Simulation summary

[DFT (PBE)] NiRu(11-20) surface in No. 166, d_slab = 6.6 Å: electron work function = 4.60 eV
[DFT-LDA] CoSiV(010) surface in No. 62, d_slab = 3.5 Å: electron work function = 4.90 eV
[r2SCAN meta-GGA] Ge2NiPd(010) surface in No. 31, d_slab = 11.2 Å: electron work function = 4.64 eV
[DFT (PBE)] In in Im-3m, (001) surface, 7.6 Å film: electron work function = 3.85 eV; vs lab value: In (phase not stated): work function 4.12 eV (polycrystal or average over low-index faces)